crystal	system	method	remark	result
pristine NiAl (110) facet	Cl atom (bonded to W, and to Al of the surface; Cl-W 2.73 Å, Cl-surface Al 2.26 Å; one of 2 alike) of intact adsorbed WCl6, coverage 1.08 per nm²	PBEsol ΔSCF on r2SCAN+rVV10 geometries	its lab check passed, but had no case like this; partly dissociated, with a bond stretched by over 18%; may be in another magnetic state; at best metastable, as a reacted form is lower	core-level Cl 2p3/2 binding energy (from the Fermi level, calibrated to one measured line) 198.38 eV
orthorhombic Hf0.5Zr0.5O2 between TiN(111) electrodes with 5.6 more O per nm²	added Cl atom (bonded to 6 Ti at 2.33 to 2.49 Å; 0.9 Å into the electrode from the electrode's outer plane that the polarization points towards) at Cl on N's site (0.9 Å into the electrode from the electrode's outer plane that the polarization points towards) in a stack	r2SCAN ΔSCF	atoms' shifts narrowly missed their lab check; one small model of the interface; the oxide has a head-to-head domain wall	core-level Cl 2p3/2 binding energy (from the Fermi level, calibrated to one measured line) 201.67 eV
bare AlN(10-10)	Cl atom (in Cl4Si2; bonded to Si, and to Al of the surface; one of 2 alike) of reacted Si2Cl6 (split into Cl4Si2 (on Al and N) and 2 × Cl (on Al)), coverage 1.08 per nm²	PBEsol ΔSCF on r2SCAN+rVV10 geometries	its lab check passed, but had no case like this; other products may be lower	core-level Cl 2p3/2 binding energy (from the vacuum level of the adsorbate-free surface, calibrated to one measured line) 205.48 eV
hydroxylated wurtzite ZnO(0001), with 5.6 bridging OH per nm²	Cl atom (in AlCl2; bonded to Al, and to Zn of the surface) of reacted AlCl3 (split into AlCl2 (on O and Zn) and Cl (on Zn)), coverage 0.92 per nm²	r2SCAN ΔSCF on r2SCAN+rVV10 geometries	its lab check passed, but had no case like this; the slab has an unscreened polarization field; the slab's own field lowers the top's lines by roughly 0.2 eV against the substrate's; other products may be lower	core-level Cl 2p3/2 binding energy (from the vacuum level of the adsorbate-free surface, calibrated to one measured line) 202.80 eV